Computed values

perovskite CaTiO3 with 4 Nd for Ca and 4 Al for Ti in 8 formula units, one quasi-random cell, stress-free, space group P1, pseudocubic axes a ≤ b ≤ c | r²SCAN+rVV10 (remark: this method missed its lab check; the perovskite cell's tilts and polarity may come from its cation order; the cell is polar, so this may be a frozen ferroelectric's response) | polar soft-mode frequency ω_SM along a: 153 cm-1 | ω_soft (E ∥ b): 153 cm-1 | soft-mode frequency along the c axis: 172 cm-1 | ratio of the soft-mode dielectric strength to the ionic permittivity along a: 0.11 | soft-mode share of the b-axis lattice permittivity: 0.15 | fraction of the c-axis ionic permittivity due to the soft mode: 0.13
cleavage of the Cd–S bond by HF in water for the Cd(OH)(H2O)2-SH cluster model of CdS, pathway with the entering group first bound to the metal, at 1 M etchant with 3 more explicit waters | LC-ωPBE-D3(BJ)/SMD//B3LYP-D4 (remark: this method missed its lab check; the metal has fewer neighbors than in many solids, so may react far more easily than its film; the metal may hold too few waters; ωB97M-V's barriers on metals are below measured ones) | Δ‡G at 25 °C (greatest increase from the reactants or any preceding local minimum): 63.8 kJ mol⁻¹ | decadic logarithm of the Eyring–Polanyi rate per bond in s⁻¹ at 25 °C with etchant at 1 mol dm⁻³: 1.6
initially bare monoclinic HfO2(-111), then modified (added HBr: 6.9 per nm²), recoil ejection of HBr from the surface, kick along the outward normal to the group HBr as a whole, which has no covalent bonds to the surface and whose Br is outermost, 1.31 nm² cell at 0 K, one trajectory after a recoil of 0.3131 eV | r²SCAN molecular dynamics | spin magnetic moment within the atom-centered spheres of the HBr at 61.3 fs into the trajectory: 0.00 μ_B | spin magnetic moment within the atom-centered spheres of the HBr at 131.8 fs into the trajectory: 0.00 μ_B | spin magnetic moment within the atom-centered spheres of the HBr at 220.3 fs into the trajectory: 0.00 μ_B
near-interface N_O in an a-HfO2/a-SiO2 stack, 0.7 Å from interface 1 in a-HfO2, coordinated by 1 Hf and 1 Si | HSE06 (remark: one site in one model) | total spin moment in charge state +1: 0.00 μ_B | minimum bond length at the N atom (N–O bond), charge state +1: 1.539 Å | IAO charge on the nitrogen atom (q = +1): -0.67 e
Si(110) surface with every top-layer atom capped by a single H, one impact of a neutral 25 eV Ar atom, straight down the normal, aimed 1.30 Å off the H atom sitting 1.2 Å above the top and 1.31 Å off the Si atom at the top, slab at 0 K | r²SCAN molecular dynamics (remark: not checked against measurements; one trajectory, not a mean) | number of unrestored bonds in the slab between the remaining atoms, after relaxing: 2 | number of bonds newly made in the slab between the atoms left, after relaxation: 5
amorphous InGaZnO_x (In/Ga/Zn molar ratio 1/2/1), In atom (bonded to 6 O; 3.14 Å from the defect) at interstitial H (charge +1; as a hydroxyl; nearest metals Ga at 2.4 Å, Ga at 2.5 Å, Zn at 2.9 Å, In at 3.1 Å and Ga at 3.2 Å) | HSE06 on r²SCAN geometries (remark: such values missed their lab check, which had only other elements; a learned potential made the glass) | C_Q(¹¹⁵In): 136 MHz
Langmuir–Hinshelwood step MoOCl3* + Zn* → MoOCl2* + ZnCl* on the (110) surface of Mo precovered with 14.3 Zn per nm², A = 1.12 nm² | harmonic transition-state theory on RPBE//rev-vdW-DF2 (remark: a lower minimum lies just before the saddle; may be too fast, as any rise to the separated fragments isn't counted) | log10 of the site-normalized forward rate constant in s⁻¹ at unit coverages, 200 °C: 11.5 | log10 of the site-normalized forward rate constant in s⁻¹ at unit coverages, 300 °C: 11.7 | log10 of the site-normalized forward rate constant in s⁻¹ at unit coverages, 400 °C: 11.8
amorphous In-Zn oxide (In:Zn = 2:1), O atom (bonded to 3 In and 1 Zn; 3.44 Å from the defect) at interstitial H (charge -1; as a hydroxyl; nearest metals In at 2.2 Å, In at 2.5 Å, Zn at 2.5 Å, In at 2.9 Å and Zn at 3.2 Å) | HSE06 on r²SCAN geometries (remark: such values missed their lab check; a learned potential made the glass; it may ionize in a larger cell; metals trap two of the electrons, and in HSE06 such forms are almost never as stable as charge +1; the sign means little, as η is near 1) | nuclear quadrupole coupling constant C_Q of ¹⁷O: 2.38 MHz
polar orthorhombic (Pca21) Hf0.5Zr0.5O2 with Al on 6.25% of the cation sites and P on 6.25% of the cation sites, stress-free, one quasi-random Hf14Zr14Al2P2O64 cell, single domain, axis 1 the long one and 3 along the polarization as counted from fluorite | r²SCAN+rVV10 (remark: functionals disagree widely) | frozen-ion piezoelectric stress coefficient e33: 0.45 C/m2 | internal-strain term of e33: -1.25 C/m2
amorphous indium-gallium oxide (1:5 In:Ga), O atom (bonded to 3 In and 1 Ga; 3.41 Å from the defect) at an O vacancy (charge +2; the missing O was bonded to 1 In and 2 Ga; nearest metals In at 2.3 Å, Ga at 2.5 Å, Ga at 2.9 Å, Ga at 3.1 Å and Ga at 3.3 Å) | r2SCAN (remark: such values missed their lab check; a learned potential made the glass; includes a lasting rearrangement of the glass) | nuclear quadrupole coupling constant C_Q of ¹⁷O: 1.74 MHz | EFG asymmetry parameter η: 0.72
first intermediate in the aqueous cleavage of the Si-O bond of Si(OSiH3)2(OH)-OH (a cluster model of SiO2) by HF with H3PO4, 3 further explicit waters, etchant at 1 mol/L, its parts already together, associative path; at this point: adduct | B3LYP-D4/C-PCM | distance between the central Si and the leaving O: 1.691 Å | d(Si–F) of the new bond: 1.745 Å | angle between the newly bound group and the leaving group at the reaction center: 89 °
Ru(dmpd)2 adsorbed on Ru(10-15) precovered with 5.9 CO per nm², 1.69 nm² cell, dmpd: 2,4-dimethylpentadienyl | rev-vdW-DF2 (remark: this method missed its lab check on clean surfaces) | surface binding energy of the adsorbate, E_b (negative if bound): -3.54 eV